Calculated properties

According to HSE06, N_O in amorphous In-Ga-Zn-O (In:Ga:Zn = 3:1:2) (remark: a learned potential made the glass; not checked against measurements, and a related check on crystals missed; a single hole may be bound too weakly) has a σ of ε(+1/0) over sites of 0.50 eV, a σ of ε(0/-1) over sites of 0.52 eV, a σ[ε(+1/0) − E$_{V}$] over sites of 0.49 eV and a σ[ε(0/-1) − E$_{V}$] over sites of 0.56 eV.

At the RPBE-D3//r²SCAN+rVV10 level, trisilylamine adsorbed on bare MgO(100) (molecular adsorption, coverage 0.71 nm⁻²) (remark: not checked against measurements; at best metastable, as a reacted form is lower in r2SCAN+rVV10) shows an adsorption energy, defined as E(adsorbate/surface) − E(surface) − E(free adsorbate) of -1.36 eV.

According to RPBE//rev-vdW-DF2, the reaction HCl* → Cl* + H* on Si-terminated C54-TiSi2(111) precovered with 10.3 Cl per nm² (lateral cell area: 1.36 nm²) (remark: not checked against measurements; the surface itself rearranges; the layer rearranges into a lower form than its reference; an adsorbed state may be short-lived; the layer has a lower arrangement that the search missed; may include a further rebuilding of the surface) has a reaction energy at infinite separation of the adsorbed species of -0.10 eV.

At the HSE06 level, La3GaBr3 in Pm-3m (r2SCAN structure) (remark: without dispersion, so weakly bound layers or chains may lie too far apart) shows a ⟨v$_{F}$⟩ of 7.22 ×10⁵ m/s.

At the scalar-relativistic CCSD(T) level, a two-atom system of uncharged Xe and Ir in free space (lowest electronic state found, relative to the separated-atom limit) (remark: not checked against measurements; lacks spin-orbit coupling, which matters here) shows an interaction potential at an internuclear distance of 1.2 Å of 141.5 eV, an interaction potential at an internuclear distance of 1.3 Å of 91.92 eV, an interaction potential at an internuclear distance of 1.4 Å of 59.51 eV, an interaction potential at an internuclear distance of 1.5 Å of 38.55 eV, an interaction potential at an internuclear distance of 1.6 Å of 24.91 eV and an interaction potential at an internuclear distance of 1.8 Å of 10.19 eV.

According to HSE06 (relaxed in HSE06), O_i in amorphous InGaZnO$_{4}$ (at a site where it rests at charge 0 as a peroxide ion, with O bonded to In at 2.24 Å, In at 2.25 Å, In at 2.30 Å, and O bonded to Ga at 2.09 Å, Ga at 2.32 Å, Fermi level at the conduction band minimum, against ½O2) (remark: a learned potential made the glass; not checked against measurements, and a related check on crystals missed; one site in one model) has a defect formation energy, q = 0 of 1.13 eV, a defect formation energy, q = -1 of 0.17 eV and a defect formation energy, q = -2 of -1.04 eV.

At the r²SCAN level, a Ga atom (bonded to 4 O; 3.16 Å from the defect) at an O vacancy holding two H (charge 0; as two H on metals; the missing O was bonded to 2 In and 2 Ga; nearest metals Ga at 2.1 Å, In at 2.1 Å, Ga at 2.2 Å, In at 2.5 Å and Ga at 3.3 Å) in amorphous ternary oxide containing indium and gallium in a mole ratio of 3 to 1 (remark: not checked against measurements; a learned potential made the glass; with the core hole its sign may differ) shows an initial-state Ga 1s core-level binding energy shift relative to the Ga average in the defect-free film of 0.00 eV and an initial-state Ga 1s core-level shift (CLS) from the same atom's binding energy in the pristine structure of 0.00 eV.

At the transition-state theory on optB88-vdW//r²SCAN+rVV10 level, the reaction RuO3(OH)* + H2 → RuHO2(OH)2* on amorphous HfO2 with 6.7 OH per nm², carrying the product of O-H* + RuO4 → O-RuO3(OH)* (10 Pa gas pressure, 1.19 nm² cell) (remark: not checked against measurements; its electronic state is in doubt; one patch of a glass that a learned potential made; other bonds change too; the product can fall back, so it assumes a further step that takes 1 s; with estimated vibrations) shows a log10(net TOF / s⁻¹) at 150 °C, without competing reactions of -19.0, a log10(net TOF / s⁻¹) at 250 °C, without competing reactions of -14.8, a log10(net TOF / s⁻¹) at 350 °C, without competing reactions of -12.0 and a log10(net TOF / s⁻¹) at 450 °C, without competing reactions of -10.7.